Computed values

According to HSE06-D3(BJ)//r2SCAN+rVV10, the etch step *Hf + *OH + HCl(g) + H2O(g) → *Hf-Cl + H2O(g) + H2O(g) (HCl turning OH into H2O, with H2O as the proton's relay) on amorphous HfO2 surface bearing 6.7 OH per square nanometre (in-plane supercell area: 1.19 nm2) (remark: not checked against measurements; no saddle was found; one patch of a glass that a learned potential made; the barrier from the intact adsorbed state is unknown) has an overall barrier including desorption (largest rise from any state to a later one) of 1.17 eV. At the ωB97X-D3(BJ) level, gaseous PbCl2 (name: lead dichloride) shows a lead–chlorine distance (centre to ligand) of 2.438 Å and a Cl–Pb–Cl interatomic angle of 98 degrees. According to scalar-relativistic r2SCAN, an isolated pair of neutral Al and Se atoms (lowest electronic state found, positive if the Se end is positive) has a dipole moment function μ(R) at R = 2 Å of -3.12 D. According to r2SCAN+rVV10, a C atom (bonded to 2 H, C and Ga, and to Al of the surface) of intact adsorbed GaEt3 on bare α-Al2O3(0001) (coverage 0.73 per nm²) (remark: at best metastable, as a reacted form is lower) has a smallest bond length d(C–H) of 1.10 Å, a longest C–H bond of 1.11 Å, a length of the C–C bond of 1.54 Å, a r(C-Ga) of 2.29 Å, a distance from adsorbate C to the bonded surface Al atom of 2.07 Å and a vertical position with respect to the top non-H surface atom prior to adsorption of 2.5 Å. At the r2SCAN+rVV10 level, polar orthorhombic (Pca21) ZrO2 with Ca on 3.12% of the cation sites and compensating vacancies on 1.56% of the O sites (-1% biaxially strained (111) film, disorder represented by a single Zr31CaO63 SQS, concerted polarization flip, polar and spacer layers exchanging roles) shows a saddle-point volume per cation site of 33.88 Å3 and a calculated Eg (at the transition state) of 4.12 eV. At the ωB97M-V/C-PCM//B3LYP-D4 level, the Si–N bond-breaking reaction between H2F3⁻ and a cluster mimicking silicon nitride (Si(OH)3-N(SiH3)2) under aqueous conditions (1 M etchant, 3 more waters treated explicitly, associative channel) (remark: this method missed its lab check; the change with temperature is unreliable; ωB97M-V's Si-N barriers are far below those from measured etch rates) shows a log10(k_Eyring/s⁻¹) per bond at 80 °C with 1 mol/L etchant of 1.9. According to optB88-vdW on rev-vdW-DF2 geometries, an ordered monolayer of the silanetriol C7H10O3Si (O-H* + R-Si(OH)3 → O-Si(OH)2R* + H2O, R = benzyl) on α-cristobalite SiO2(101) slab with a single-silanol surface coverage of 4.9 per nm² (surface density 4.9 molecules per nm², 2 in each cell) (remark: this kind of calculation missed its lab check; such changes were mostly too negative; the silanes aren't cross-linked) has a work function shift ΔΦ on coating (vacuum-level step, excluding band bending) of -0.01 eV. At the PBEsol ΔSCF on r2SCAN+rVV10 geometries level, a B atom (in C2H6B; bonded to 2 C, and to 3 Ir of the surface) of reacted BMe3 (split into C2H6B (on Ir) and CH3 (on Ir)) on clean Ir(111) surface (at a coverage of 0.98/nm²) (remark: its lab check passed, but had no case like this; other products may be lower) shows a B 1s binding energy (referenced to the Fermi level, calibrated to one measured line) of 188.73 eV. According to B3LYP-D4/C-PCM, the third intermediate in the aqueous cleavage of the Sb-O bond of Sb(OH)2-OSb(OH)2 (a cluster model of the native oxide of a III-V compound of Sb) by acid hydrolysis with H3O⁺ (3 further explicit waters, etchant at 1 mol/L, associative path; at this point: adduct) has a Sb–O(leaving group) distance of 2.595 Å. According to PBEsol, La2Ir7 in R-3m, No. 166 (cell and coordinates from the r²SCAN meta-GGA) has an average Fermi velocity of 2.67 ×10⁵ m/s. At the HSE06 level, Zn(C) in cubic diamond (C) shows an emission FWHM at 300 K for hole capture in charge state -2 of 0.30 eV. At the r2SCAN+rVV10 level, the reaction Hf(NMe2)4 → Hf(NMe2)3* + NMe2* (Hf(NMe2)4 = tetrakis(dimethylamido)hafnium) at a full inhibitor layer of methoxytrimethylsilane (bound by SiMe3(OMe) → SiC4H11O* + ½ H2; 2.5 per nm²), less one molecule per cell, on clean Ru(0001) surface (1.57 nm² periodic slab model) (remark: not checked against measurements; from a constrained structure, not a true saddle) shows an apparent activation energy relative to the separated reactants of -1.33 eV, an activation barrier from the adsorbed state of 0.34 eV and an inhibitor-induced shift in transition-state energy (inhibited minus uninhibited surface, each at its best site) of 1.87 eV. According to r2SCAN+rVV10, La,Mo-codoped polar orthorhombic HfO2 (Pca2₁) with 12.5% La and 6.25% Mo on the cation sites (unstressed, disorder represented by a single Hf26La4Mo2O64 quasirandom cell) has a volume per cation of 34.82 Å3 and a d_polar, anion average, referenced to fluorite sites of 0.252 Å. At the RPBE//rev-vdW-DF2 level, CH3OH adsorbed on Si-terminated IrSi(011) (axes b < a < c) (remark: the same calculation in rev-vdW-DF2 missed its lab check) shows an adsorption energy ΔE_ads (exothermic negative) of -0.39 eV and a formation energy relative to CH4(g), H2O(g) and H2(g) of 0.90 eV. According to HSE06, oxygen vacancy with incorporated nitrogen near the interface between amorphous Al2O3 and the amorphous InGa3Zn2O8 beneath it (distance from interface 2 into the amorphous InGa3Zn2O8: 0.8 Å) (remark: one site in one model; this method missed its lab check) has an A_iso(14N) of the atom with the highest spin population, q = 0 of 28.1 MHz. At the ωB97X-D3(BJ) level, the TS of Si(CH3)3(OCH3) + Si(NH2)4 → Si(CH3)3(NHSi(NH2)3) + CH3OH (gas phase) (singlet path; second reactant: a molecular model of an amino group; surface modeled: silicon nitride) shows an absolute value of the imaginary frequency of 240 1/cm and a q_Hirshfeld (first reactant fragment) of -0.24 e. At the r2SCAN+rVV10 level, polar orthorhombic (space group No. 29) HfO2 co-substituted with Al (12.5% of cation sites) and Ge (6.25% of cation sites) plus compensating O-site vacancies (3.12% of O sites) (unstressed, disorder represented by a single Hf26Al4Ge2O62 quasirandom cell) (remark: not checked against measurements; the polar phase is strongly distorted) shows an a-axis lattice parameter of 5.213 Å, a b-axis lattice constant of 4.981 Å and a unit-cell edge c of 4.991 Å. According to PBE0-D3(BJ)/SMD//B3LYP-D4, NH3-mediated Si–O bond scission in the SiO2 model cluster Si(OH)3-OSi(OH)3 in water (1 M etchant, 3 more waters treated explicitly, associative channel) (remark: this method missed its lab check) has a ΔG‡(25 °C, largest rise from reactants or any earlier minimum) of 92.2 kJ mol⁻¹ and a log10(k_Eyring/s⁻¹) per bond at 25 °C with 1 mol/L etchant of -3.4. At the scalar-relativistic LDA level, an isolated pair of neutral S and I atoms (lowest electronic state found, relative to the separate atoms) (remark: not checked against measurements) shows a pair interaction energy at an interatomic distance of 0.25 Å of 8847.6 eV, a pair interaction energy at an interatomic distance of 0.3 Å of 5900.8 eV, a pair interaction energy at an interatomic distance of 0.35 Å of 4010.6 eV, a pair interaction energy at an interatomic distance of 0.4 Å of 2811.6 eV, a pair interaction energy at an interatomic distance of 0.45 Å of 2041.1 eV and a pair interaction energy at an interatomic distance of 0.5 Å of 1528.9 eV. According to rev-vdW-DF2, an adlayer of ZrCp on Si-terminated ZrSi2(021) (axes c < a < b) (periodic surface cell of 0.92 square nanometres) has a work function for an areal density of 4.4 adsorbates per nm² of 3.16 eV and a layer-averaged Bader charge of the adsorbates at a surface density of 4.4 nm⁻² of 0.63 e. According to r2SCAN, monoclinic P21/c ZrO2 with Si replacing 12.5% of the cations, the Si filling neighbouring cation planes one after another, normal to the polar phase's c axis (Zr28Si4O64 supercell, zero stress) (remark: the monoclinic phase is strongly distorted) has a mean static k value at fixed strain of 19.9, a minimum principal static dielectric constant (clamped, constant strain) of 16.7, an intermediate principal static κ at fixed strain of 19.7 and a largest eigenvalue of the static dielectric tensor at fixed strain of 23.1. According to LDA, rutile TiO2 ((100) film at -3% biaxial strain, space group Pnnm, the ideal rutile cell's axes, single domain at 0 K and fixed strain) (remark: the same calculation in r2SCAN+rVV10 missed its lab check; undoped rutile TiO2 comes out much too soft) has a ⟨εs⟩ of 135, a zero-frequency dielectric constant for E ⊥ film plane of 165, a zero-frequency relative permittivity along a of 165, a static κ along the b axis of 90.2 and a c-axis static dielectric constant of 151. According to RPBE on r2SCAN+rVV10 geometries, a shorted capacitor of wurtzite Al0.67Sc0.33N (0001) between Al(111) electrodes (8 cation planes thick, ordered alloy with zigzag chains of the rarer cation, fcc Al strained to fit the film, abrupt single-domain model, with 1/3 N removed and 1/3 O added for each outermost cation at its top interface, polarized toward the top interface) (remark: not checked against measurements; an electrode reconstructed; an electrode reconstructed in the reference capacitor; includes any change in the interface's reconstruction) has an energy change from the stoichiometric interface (relative to N2 and O2 at 0 K, uncorrected) of -2.47 eV per N replaced. According to transition-state theory on r2SCAN+rVV10 (no better than guessing on published processes), the initial uptake of MoO2Br2 after the inhibitor aniline (100 Pa; a layer with a one-molecule gap in each cell wherever it stays) on bare Mo(110) versus amorphous SiO2 with 4.1 OH per nm² (precursor at 10 Pa) (remark: this method missed its lab check on sticking probabilities; first steps on ideal surfaces, not a film's selectivity; one patch of a glass that a learned potential made; the limits are for a further step that takes 1 s or no time; the slab has a lower form; this approach missed its lab check on selectivity; uptake on Mo(110) may be too high) has a lower limit of the common logarithm of the Mo(110)-to-SiO2 uptake-rate ratio at 250 °C of 2.2, a lower limit of the common logarithm of the Mo(110)-to-SiO2 uptake-rate ratio at 400 °C of 2.8, a lower limit of the common logarithm of the Mo(110)-to-SiO2 uptake-rate ratio at 550 °C of 3.2, an upper bound of log_10(r_Mo(110)/r_SiO2), r = uptake rate, at 250 °C of 4.6, an upper bound of log_10(r_Mo(110)/r_SiO2), r = uptake rate, at 400 °C of 4.7 and an upper bound of log_10(r_Mo(110)/r_SiO2), r = uptake rate, at 550 °C of 4.7. At the DD-PBE0 level, interstitial N2 in low-density a-InGaZnO4 (5.53 g/cm³) (averaged over sites adjacent to voids, EF at the CBM, relative to N2 gas) (remark: a learned potential made the glass; not checked against measurements; without dispersion) shows a defect formation energy, q = 0 of 0.56 eV. According to PBEsol on r2SCAN+rVV10 geometries, Ta on the Ga site at the 180° domain boundary on the (10-10) plane in wurtzite GaN (IDB* zigzag wall, q = +2, 99 Å² of wall per defect, wall kept planar as it moves) (remark: not checked against measurements) has a barrier to domain-wall motion in the defect-free reference, same wall area of 3.305 eV. At the ωB97M-V//ωB97X-D3(BJ) level, the gas-phase dissociative electron attachment e⁻ + SOBr2 → SBr2 + O⁻ (remark: not checked against measurements) shows a 0 K thermochemical threshold energy of 2.66 eV. According to r2SCAN+rVV10, the reaction F* + aniline → NHPh* + HF on TiN(111), with a full layer of F in the places of the next N (0.93 nm² cell) has a ΔZPE‡ relative to the separated reactants of -0.02 eV. Measurements on GaP (F-43m) find a defect level above the valence band of 1.452 eV (for O, deep donor, 0/+ transition, O on P site). According to DD-r2SCAN, O(P) in zinc blende GaP in F-43m, No. 216 (lowest-energy configuration for each charge state) (remark: not checked against measurements) has a (+1/0) defect level above the top of the valence band of 1.33 eV, a pressure dependence of the (+1/0) level above EV, d(ET − EV)/dP of -14 meV/GPa and a d[EC − ε(+1/0)]/dP of -4 meV/GPa. According to ωB97M-V//ωB97X-D3(BJ), H atom loss from gas-phase ZnH(OH)⁻ to give Zn(OH)⁻ (remark: not checked against measurements; the ion is at best metastable) has a dissociation energy D_0 of 1.74 eV. At the r2SCAN level, Sn at the Σ13 (510)[001] symmetric tilt grain boundary in bcc Mo (substituting on the most compressed Mo site, one solute atom per 0.76 nm²) (remark: this method missed its lab check) shows a solute binding energy relative to a substitutional site in bulk Mo, negative if bound of 0.00 eV. At the ωB97M(2)//PBE0-D3(BJ) level, the gas-phase reaction ZnMe(hmds) → ZnMe + hmds (hmds: bis(trimethylsilyl)amido) (remark: not checked against measurements) shows an enthalpy of bond dissociation at 298 K of 408.2 kJ mol⁻¹.